DFT results

Q: What does HSE06 give for K3NS2O6·H2O in P-1, no. 2?
A: The calculated energy gap is 6.55 eV.

Task: estimate the r²SCAN result for MgAuZn in Cmcm, no. 63.
Answer: free-carrier plasma energy without interband screening 7.19 eV, lowest unscreened intraband plasma energy over electric-field directions 5.32 eV, quasi-static Q_LSPR (−ε1/ε2) at 633 nm 0.47, solar absorptance of an opaque sample 25 %, luminous transmittance of a 10 nm thick film 21 % and average interband ε₂ between 800 and 2500 nm 30

Q: What does r²SCAN give for ZrZnIn in Amm2, no. 38?
A: The free-carrier plasma energy without interband screening is 3.90 eV, the lowest unscreened intraband plasma energy over electric-field directions is 3.11 eV, the energy of the lowest-lying plasmon is 13.88 eV, the solar absorptance of an opaque sample is 46 %, the luminous transmittance of a 10 nm thick film is 27 % and the spectral extent of optical hyperbolicity is 0.00 eV.

Q: What does r²SCAN give for Mo3Rh6Pt in P21/m?
A: The mean Bader atomic volume of molybdenum is 12.9 Å^3, the mean Bader atomic volume of rhodium is 14.6 Å^3 and the mean Bader atomic volume of platinum is 16.3 Å^3.

Task: estimate the r²SCAN result for Ho5S7 in C2/m, no. 12.
Answer: spectral extent of optical hyperbolicity 0.60 eV and average interband ε₂ between 800 and 2500 nm 3.3

Q: What does r²SCAN give for BaNi5Si3 in Cmcm, no. 63?
A: The reflectance at a wavelength of 450 nm is 51 %, the reflectance at a wavelength of 550 nm is 54 %, the reflectance at a wavelength of 633 nm is 58 % and the reflectance at a wavelength of 650 nm is 58 %.

Q: What does r2SCAN shifted to the HSE06 gap give for SrRhOsO6 in P312, no. 149?
A: The refractive index extrapolated to infinite wavelength is 3.10, the electronic dielectric constant is 9.59, the index of refraction at 589 nm is 3.22, the birefringence in the long-wavelength limit is 1.084, the optical birefringence at 589 nm is 1.532 and the direct absorption onset at α = 1 μm⁻¹ is 1.39 eV.

Task: estimate the r²SCAN result for Sm2MnGa6 in Fm-3m, no. 225.
Answer: density of states at the Fermi level 0.25 per eV per atom

Task: estimate the r²SCAN result for YMgNi2Ga2 in P-3m1.
Answer: modulus of the gallium nuclear quadrupole coupling e²Qq/h 20.9 MHz and highest nuclear quadrupole resonance frequency of gallium 10.5 MHz

Q: What does r2SCAN+U give for Li2UF6 in P-31m, no. 162?
A: The electron effective mass along the c axis is 31 mₑ.

Q: What does r²SCAN give for Ta4AlC2S in P-6m2, no. 187?
A: The mean atomic volume is 14.0 Å^3/atom.

Q: What does r²SCAN give for Y6Ru2Ag in Immm?
A: The ρλ figure of merit along the worst transport axis is 52.7 ×10⁻¹⁶ Ω m².